| compound | case | method | remark | quadrupole coupling C_Q of ¹⁷O [MHz] |
|---|---|---|---|---|
| amorphous Ga-Zn oxide (Ga:Zn = 1:2) | O atom (bonded to 1 Ga and 3 Zn; 2.91 Å from the defect) at interstitial H (charge +1; as a hydroxyl; nearest metals Zn at 2.5 Å, Zn at 2.5 Å, Zn at 2.7 Å, Zn at 2.9 Å and Zn at 3.2 Å) | HSE06 on r2SCAN geometries | such values missed their lab check; a learned potential made the glass; includes a lasting rearrangement of the glass | 2.08 |